First-principles data

an O vacancy near the interface of Al2O3 on Al0.25Ga0.75N(0001) (1.1 Å into the amorphous Al2O3 from interface 1, the Ga face, (0001), of Al0.25Ga0.75N against Al2O3, total charge 0, reaction: the O vacancy + H2 → 2 H on its cations) was studied in r²SCAN+rVV10 (remark: one path at one site in one model; not checked against measurements), where its final-state energy, EFS, with the bare neutral site and H2 in the gas phase as the energy zero equals -1.17 eV.

an O vacancy near the interface of amorphous La2O3 on amorphous SiO2 (2.4 Å into the amorphous La2O3 from interface 1, total charge 0, reaction: the O vacancy + H2 → 2 H on its cations) was studied in RPBE (remark: one path at one site in one model; a lower spin state wasn't relaxed; not checked against measurements), where its final-state energy, EFS, with the bare neutral site and H2 in the gas phase as the energy zero equals -1.21 eV.

a regular Si-O bond near the interface of SiO2 on relaxed Si0.25Ge0.75(001) (0.4 Å into the Si0.25Ge0.75 from interface 1, total charge 0, reaction: Si-O + H2 → Si-H + H-O) was studied in RPBE (remark: one path at one site in one model; the products have a lower arrangement; not checked against measurements), where its final-state energy, EFS, with the bare neutral site and H2 in the gas phase as the energy zero equals 1.72 eV.

an O vacancy near the interface of HfO2 on Si(001) (6.5 Å into the amorphous HfO2 from interface 1, the upper (001) face of Si against HfO2, total charge 0, reaction: the O vacancy + H2 → 2 H on its cations) was studied in r²SCAN+rVV10 (remark: one path at one site in one model; the H2 is bound to the site; not checked against measurements), where its final-state energy, EFS, with the bare neutral site and H2 in the gas phase as the energy zero equals -1.40 eV.